Simulation summary

AgPb$_{2}$ClBr$_{4}$ (space group C2/m, monoclinic), (100)-oriented surface, 17.8-Å-thick slab by PBEsol+D3(BJ) => ionization energy 6.3 eV
InGaTe (space group P3m1), (11-20) surface, 4.2 Å film by TM => ionization energy 4.3 eV
Rb$_{2}$AsOF$_{5}$ (space group I4mm, tetragonal), (100)-oriented surface, 11.8-Å-thick slab by r²SCAN => ionization energy 6.5 eV
In$_{2}$Al$_{2}$P$_{3}$As (space group P3m1, trigonal), (11$\bar{2}$0)-oriented surface, 4.0-Å-thick slab by PBEsol => ionization energy 5.8 eV
MgZnS2 (space group I-42d), (110) surface, 3.9 Å film by r²SCAN => ionization energy 6.6 eV
BeSnSb2, (110) film, about 11 Å thick (on the ordered crystal's own axes), with As for the outermost Sb by HISS => ionization energy 5.2 eV
WSTe, Bi substituting for Te in a sheet, 1 in 12 by PBEsol => ionization energy 4.7 eV
KO$_{3}$Br (space group R3m, rhombohedral), (11$\bar{2}$0)-oriented surface, 11.9-Å-thick slab by LDA => ionization energy 6.7 eV